First-principles data

[PBE] Cd₃Mg₃SeTe₅ [P3m1], In(Cd) (site 2 of 3), 11.1% In (remark: doubtful): net spin magnetization integrated over the cell = 0.334 Bohr magnetons, maximum local spin moment = 0.070 Bohr magnetons
[PET-OMAD-S (machine-learned potential)] AuCu2Sn [Ama2]: lowest ω_opt(Γ) (< 0 if imaginary) = 49.82 1/cm
[PBEsol] Ga2Al2SiO8 [C2/m], (001) surface, 22.5 Å film: valence band maximum below the vacuum level = 6.68 eV
[PBEsol] pyrite-type silicon diphosphide [Pa3̄], B(P), 1 in 16: electronic density of states near the Fermi level (within about 0.4 eV) = 0.213 states/eV per atom
[MACE-MPA-0 (machine-learned potential)] CGePbSi [P3m1]: elastic stiffness coefficient c44 = 9.85 GPa, Voigt-Reuss-Hill Poisson ratio ν_VRH = 0.360, polycrystalline longitudinal sound velocity = 3.734 km/s, polycrystalline transverse sound velocity = 1.746 km/s, elastic Debye temperature θ_D = 215.7 K
[LDA] Mg₂STe(112̄0) slab [P3m1], 6.4 Å film: valence band maximum below the vacuum level = 5.74 eV
[PBE] AlB₄GaN₆ [P3m1]: isotropic shear modulus μ (Hill approximation) = 189.2 GPa, Young's modulus (Voigt–Reuss–Hill average) = 460.5 GPa, elastic stiffness coefficient c11 = 515.9 GPa, elastic stiffness coefficient c12 = 144.6 GPa
[rigid-ion Morse (force field)] Mg₂O₁₀SnTi₃ [Cm]: polycrystalline transverse sound velocity = 4.261 km/s, elastic Debye temperature θ_D = 619.5 K
[PBE+U] tetragonal scheelite bismuth orthovanadate(001) slab, 8.7 Å film: calculated VBM–CBM gap = 2.19 eV
[PBEsol] CHfN₃Ti₃ [R3m], Zr(Hf), 1 in 4: electronic density of states near the Fermi level (within about 0.4 eV) = 0.342 states/eV per atom
[PBEsol+D3(BJ)] MgO₄Zn₃(010) slab [Amm2], 11.9 Å film: electron affinity (EA) = 5.86 eV
[HSE06] AlN₄Sc₂Y(010) slab [C2/m], 8.0 Å film: valence band maximum below the vacuum level = 3.90 eV
[r²SCAN+SOC] AuCuSb [Pmm2], (010) surface, 10.5 Å film: electronic density of states near the Fermi level (within about 0.2 eV) = 0.342 states/eV per atom
[SevenNet-l3i5 (machine-learned potential)] MoS₃SeW [R3m], Sb(Se), under -1.5% of biaxial strain in the (0001) plane (on the ordered crystal's own axes), 1 in 4 (remark: doubtful: it includes the strain energy of another functional's geometry): substitution energy = 1.42 eV
[PBE] CoFePd [I4mm], V(Pd)[0], 27-atom cell: mean radial shift ⟨Δr⟩ of the defect's first neighbours (negative if inward) = -0.026 Å, largest atomic shift in the host crystal = 0.047 Å
[PBEsol+D3(BJ)] HNa₂ [P3̄m1], V(Na)[0], 27-atom cell: electronic density of states near the Fermi level (within about 0.4 eV) = 0.183 states/eV per atom
[PBEsol] zinc-blende AlP [F-43m], neutral Al vacancy, 32-atom cell: mean radial shift ⟨Δr⟩ of the defect's first neighbours (negative if inward) = -0.098 Å, largest atomic shift in the host crystal = 0.098 Å
[PET-MAD-S 1.6 (machine-learned potential)] MgO [Fm-3m]: polycrystalline longitudinal sound velocity = 9.784 km/s, polycrystalline transverse sound velocity = 6.164 km/s, elastic Debye temperature θ_D = 961.2 K [expt.: longitudinal speed of sound 9.32 km/s (293 K), transverse speed of sound 5.997 km/s (periclase, polycrystal, 298 K, ultrasonic interferometry), Debye temperature 950 K (cubic, single crystal)]
[PET-MAD-S 1.6 (machine-learned potential)] AlCu₃(100) slab [Pmmn], 6.4 Å film: surface energy = 1.63 J/m2
[rigid-ion Morse (force field)] MgO₂Zn(010) slab [Cmmm], 7.7 Å film: surface energy = 2.91 J/m2
[LDA] beta-monocalcium silicate [P1̄], In(Si) (site 2 of 3), 1 in 6 (remark: doubtful: it includes the strain energy of another functional's geometry): substitution energy = 8.00 eV
[PBE] As₂MnNb(101̄0) slab [P3̄m1], 6.2 Å film: surface energy = 1.00 J/m2
[PBEsol] thortveitite-type indium pyrosilicate(110) slab, 10.4 Å film: electron affinity (EA) = 4.99 eV
[TPSS] cubic perovskite lanthanum aluminum oxide: m_e* = 0.50 m0
[PBEsol] GeSi₅ [I4̄m2]: lattice constant a = 3.876 Å, c lattice constant = 16.42 Å, calculated density = 2.869 g/cm³, mean nearest-neighbor separation = 2.365 Å, shortest distance between non-H atoms = 2.359 Å
[PBE] P₂S₁₃Zn₁₅ [Cm], middle pair (remark: doubtful): E_int of the pair (< 0 for attraction) = -0.068 eV
[revPBE] MgSnN2 [P-6m2] (remark: doubtful): electronic density of states near the Fermi level (within about 0.4 eV) = 0.059 states/eV per atom
[LDA] Hf2Se3Te [P21/m], neutral O interstitial, 24-atom cell, from the pure elements (remark: doubtful: it includes the strain energy of another functional's geometry): E_f = -2.73 eV
[PET-OMat-S (machine-learned potential)] Zn3SSe2 [P63mc], neutral Zn vacancy (next to 4 Se), 36-atom cell, from the pure elements: E_f = 2.89 eV
[PBE] S₂Se₂SnV [C2/m]: net magnetization = 0.13 μ_B/atom
[r2SCAN] Al4P3Sb [R3m], Zn substituting for Al (site 4 of 4), 1 in 16 (remark: doubtful): substitution energy = 0.70 eV
[LDA] S₃Te₅W₄ [P3m1], V(Te)[0] (site 3 of 5), 48-atom cell, from the pure elements (remark: doubtful: it includes the strain energy of another functional's geometry): E_f = 2.53 eV